Computed values

a-In–Ga–Zn–O with cation ratio In:Ga:Zn = 3:1:1, O atom (bonded to 3 In and 1 Zn; 2.80 Å from the defect) at an O vacancy holding one H (charge -1; as H on metal; the missing O was bonded to 3 In and 1 Ga; nearest metals Ga at 1.6 Å, In at 1.8 Å, In at 2.3 Å, In at 2.7 Å and In at 3.4 Å)
functional: r2SCAN
remark: such values missed their lab check; a learned potential made the glass; metals trap two of the electrons, and in HSE06 such forms are almost never as stable as charge +1
NQCC C_Q for ¹⁷O: 2.27 MHz
EFG tensor asymmetry: 0.77

non-crystalline Ga-Zn oxide of metal composition Ga:Zn = 1:1, O atom (bonded to 2 Ga and 1 Zn at 1.84 to 2.07 Å), defect-free, melt-quenched sample 4
functional: LAK on r2SCAN geometries
remark: such values missed their lab check; a learned potential made the glass
NQCC C_Q for ¹⁷O: 5.31 MHz

amorphous InGaZnO4 of low density (5.24 g/cm³), O atom (bonded to 2 In and 2 Zn; 3.21 Å from the defect) at an O vacancy holding one H (charge -1; as H on metal; the missing O was bonded to 2 In and 1 Zn; nearest metals In at 1.5 Å, In at 1.8 Å, Zn at 2.1 Å, Ga at 3.3 Å and Zn at 3.5 Å)
functional: HSE06 on r2SCAN geometries
remark: such values missed their lab check; a learned potential made the glass; it may ionize in a larger cell; metals trap two of the electrons, and in HSE06 such forms are almost never as stable as charge +1
NQCC C_Q for ¹⁷O: -4.11 MHz

a-In–Ga–Zn–O with cation ratio In:Ga:Zn = 1:4:1, O atom (bonded to 2 Ga and 1 Zn; 3.94 Å from the defect) at an O vacancy (charge +2; the missing O was bonded to 2 Ga and 1 Zn; nearest metals Ga at 2.2 Å, Zn at 2.5 Å, Ga at 2.9 Å, Ga at 3.0 Å and Ga at 3.2 Å)
functional: r2SCAN
remark: such values missed their lab check; a learned potential made the glass; includes a lasting rearrangement of the glass
NQCC C_Q for ¹⁷O: 4.22 MHz
EFG tensor asymmetry: 0.58

non-crystalline Ga-Zn oxide of metal composition Ga:Zn = 5:1, O atom (bonded to 2 Ga and 1 Zn; 3.14 Å from the defect) at interstitial H (charge +1; as a hydroxyl; nearest metals Ga at 2.5 Å, Ga at 2.6 Å, Ga at 2.6 Å, Ga at 2.7 Å and Ga at 3.3 Å)
functional: HSE06 on r2SCAN geometries
remark: such values missed their lab check; a learned potential made the glass; includes a lasting rearrangement of the glass
NQCC C_Q for ¹⁷O: 3.96 MHz

non-crystalline Ga-Zn oxide of metal composition Ga:Zn = 2:1, O atom (bonded to 2 Ga and 1 Zn at 1.84 to 2.01 Å), defect-free, melt-quenched sample 5
functional: r2SCAN with semicore states
remark: such values missed their lab check; a learned potential made the glass
NQCC C_Q for ¹⁷O: 6.10 MHz

a-In–Ga–Zn–O with cation ratio In:Ga:Zn = 10:1:1, O atom (bonded to 3 In and 1 Zn at 2.05 to 2.26 Å), defect-free, melt-quenched sample 7
functional: r2SCAN with semicore states
remark: such values missed their lab check; a learned potential made the glass
NQCC C_Q for ¹⁷O: -1.44 MHz

amorphous Ga-Zn oxide (Ga:Zn = 1:5), O atom (neighbours Ga at 1.85 Å (which has 3 O), Zn at 2.00 Å (4 O), Zn at 2.02 Å (4 O), Zn at 2.30 Å (4 O); 2.56 Å from the defect) at an O vacancy holding one H (charge +1; as H on metal; the missing O was bonded to 1 Ga and 3 Zn; nearest metals Ga at 1.7 Å, Zn at 2.0 Å, Zn at 2.3 Å, Zn at 2.4 Å and Zn at 3.4 Å)
functional: r2SCAN
remark: such values missed their lab check; a learned potential made the glass
NQCC C_Q for ¹⁷O: -3.14 MHz
EFG tensor asymmetry: 0.60